{"formula": "first transition state for NH3-assisted hydrolysis of the Si–N bond in Si(CH2SiH3)(OH)2-NHSiH3 (SiCN cluster model) in aqueous solution", "case": "3 further explicit waters, etchant at 1 mol/L, associative path; at this point: Si-O forms and H transfer", "xc": "ωB97M-V/SMD//B3LYP-D4", "Si-N Wiberg bond order (bond to the leaving group)": 0.74, "intrinsic atomic orbital charge on the central Si [e]": 1.72, "intrinsic atomic orbital charge on the leaving N [e]": -1.16, "Si-O Wiberg bond order (forming bond)": 0.36}
{"formula": "(110) surface of molybdenum, initially bare, with 1.2 hydrogen atoms added per square nanometer", "case": "recoil ejection of MoH from the surface, kick along the outward normal to the group MoH as a whole with ligands that it shared with its neighbours, which has 10 Mo-Mo and 2 H-Mo bonds to the surface and whose Mo lies 1.11 Å below the highest atom, 0.84 nm² cell at 0 K", "xc": "RPBE on r²SCAN geometries", "remark": "the same calculation in r2SCAN missed its lab check on differences between elements' cohesive energies", "frozen-atom removal energy (to take neutral MoH far away with every atom frozen) [eV]": 7.89}
{"formula": "cubic GaAs", "case": "sulfur replacing arsenic paired with a gallium vacancy (S_{As}–V_{Ga}), charge -1, spin 1/2, about Cs symmetry, nucleus: S with 3 Ga at 2.37 Å, part of the defect, 3.93 Å from the atom with the most spin", "xc": "hybrid DFT (HSE06)", "remark": "the isotropic part lacks core polarization", "principal ³³S hyperfine value (smallest in size) [MHz]": 0.04, "principal ³³S hyperfine value (middle in size) [MHz]": -0.84, "principal ³³S hyperfine value (largest in size) [MHz]": -0.98}
{"formula": "gas-phase silylation reaction SiBr4 + SiHCl3 → SiBr3SiCl3 + HBr", "xc": "transition-state theory with Eckart tunneling on ωB97M-V//ωB97X-D3(BJ)", "remark": "not checked against measurements", "log10 of the rate constant in cm³ molecule⁻¹ s⁻¹ (100 °C, high-pressure limit)": -54.4, "log10 of the rate constant in cm³ molecule⁻¹ s⁻¹ (200 °C, high-pressure limit)": -46.0, "log10 of the rate constant in cm³ molecule⁻¹ s⁻¹ (300 °C, high-pressure limit)": -40.5, "log10 of the rate constant in cm³ molecule⁻¹ s⁻¹ (400 °C, high-pressure limit)": -36.6}
{"formula": "MnCl2(10-14) surface", "case": "reaction Mn(OCH3)2* → Mn vacancy + Mn(OCH3)2(g) at a top Mn atom (originally bonded to 5 Cl), 1.58 nm² cell", "xc": "rev-vdW-DF2//r²SCAN+rVV10", "remark": "not checked against measurements", "desorption energy of the etch product [eV]": 2.95}
{"formula": "a perfect crystal of fcc Cu", "case": "pulled normal to (321) at 0 K with the lateral lattice held and no shear, in its smallest cell, which allows no slip, tension positive", "xc": "DFT (PBEsol)", "normal stress (at 0% strain) [GPa]": 0.5, "normal stress (at 3% strain) [GPa]": 7.3, "normal stress (at 6% strain) [GPa]": 12.3, "normal stress (at 9% strain) [GPa]": 16.1, "normal stress (at 12% strain) [GPa]": 19.0, "normal stress (at 15% strain) [GPa]": 20.9}
{"formula": "SrVO3(001)/wz-GaN(0001)/SrVO3(001) heterostructure in short circuit with VO2 electrode termination at both interfaces", "case": "8 cation planes thick, cubic perovskite SrVO3 strained to fit the film, abrupt single-domain model", "xc": "r²SCAN+rVV10", "remark": "not checked against measurements", "lower principal strain of the electrode to fit the film (positive if tensile) [%]": -1.8, "higher principal strain of the electrode to fit the film (positive if tensile) [%]": 2.0}
{"formula": "hydroxylated anatase TiO2(001) at a terminal OH coverage of 4.7 nm⁻²", "case": "surface Ti atom (bonded to 6 O; 1.5 Å below the adsorbate-free surface's top heavy atom) beside intact adsorbed trisilylamine, coverage 0.78 per nm²", "xc": "r²SCAN ΔSCF on r²SCAN+rVV10 geometries", "remark": "its lab check passed, but had no case like this; the real surface's full reconstruction is left out; less sure for a transition metal in a compound", "initial-state part of the Ti 2p3/2 shift (relative to the substrate's own line) [eV]": -0.33}
{"formula": "surface reaction CH3CH(CH2)OH_ads → CH3C(CH2)OH_ads + H_ads on single-crystal Pt(111)", "xc": "RPBE//rev-vdW-DF2", "remark": "not checked against measurements", "reaction energy (each species adsorbed separately) [eV]": -0.17}
{"formula": "bare Ru(0001)", "case": "band of the antisymmetric C-H stretch of CH2 bonded to C and three Ru (one mode per cell) at the reacting site after the step ZnEt* → Zn* + Et* (earlier: ZnEt2 dissociates at its bond to Et), 1.0 nm² cell", "xc": "DFT (PBEsol)", "remark": "the product may have lower forms", "mean length of the stretching bonds [Å]": 1.183}
{"formula": "amorphous SiO2 with 2.1 OSiMe3 and 2.1 OH per nm²", "case": "C atom (in C3H6O2; bonded to 2 O and C, and to C of the surface) of reacted EtCOOH (turned into C4H9O2 (with CH3 from the slab, on Si)), coverage 0.69 per nm²", "xc": "r²SCAN ΔSCF on r²SCAN+rVV10 geometries", "remark": "not checked against measurements; one small patch, and a learned potential made the glass; the surface is metastable, as it has a lower form; other products may be lower", "core-level C 1s binding-energy shift (relative to C bonded to 2 O and C in gaseous EtCOOH) [eV]": -2.35, "initial-state part of the C 1s shift (relative to C bonded to 2 O and C in gaseous EtCOOH) [eV]": -0.86, "final-state (screening) part of the C 1s shift (relative to C bonded to 2 O and C in gaseous EtCOOH) [eV]": -1.49}
{"formula": "ferroelectric SrBi2Ta2O9", "case": "carbon replacing bismuth (C_{Bi})", "xc": "DFT (r2SCAN)", "Bader charge of the C atom (defect charge +1) [e]": 2.34, "Bader charge of the C atom (defect charge -1) [e]": 1.25}
{"formula": "TiSi", "sg": "Pnma, #62", "case": "bromine interstitial (Br_{i}), most stable site, Br takes a site of Si and pushes that atom out, Br next to 5 Ti and 2 Si, host Si displaced off the lattice sites", "xc": "DFT (r2SCAN)", "remark": "rough, from a coarse k-mesh", "relaxation volume [Å³]": 27.4}
{"formula": "α-In2Se3-type monolayer of In2SSe2 (S-In-Se-In-Se from the bottom)", "case": "the polar form is the one with its fourfold metal below, in a form with sixfold metals and the middle anion centred (AbCaB), on its own relaxed lattice", "xc": "r²SCAN+rVV10", "remark": "not checked against measurements", "energy relative to the polar form [meV per 5-atom cell]": -9.31}
{"formula": "single interstitial Ir atom in a-Al2SiO5", "case": "charge +1, Fermi level at mid-gap, mean over cells' lowest sites", "xc": "DD-PBE0 on r²SCAN geometries", "remark": "not checked against measurements; a learned potential made the glass", "solution energy (against a free Ir atom) [eV]": -2.72}
{"formula": "an As dangling bond (backed by two Ga and one As) near the interface of Al2O3 on As-terminated GaAs(001)", "case": "1.2 Å into the GaAs from interface 1, the upper As-terminated (001) face of GaAs against Al2O3, total charge -1, reaction: As-H + H in a bond of the channel → bare As + H2", "xc": "DFT (r2SCAN)", "remark": "one path at one site in one model; the bonds that change differ from those named; only H's modes are counted, with one too many at the saddle; not checked against measurements", "zero-point correction to the forward barrier (with hydrogen) [eV]": -0.031, "zero-point correction to the forward barrier (with deuterium) [eV]": -0.022, "zero-point correction to the reverse barrier (with hydrogen) [eV]": -0.050, "zero-point correction to the reverse barrier (with deuterium) [eV]": -0.035, "zero-point correction to the reaction energy (with hydrogen) [eV]": 0.019, "zero-point correction to the reaction energy (with deuterium) [eV]": 0.014}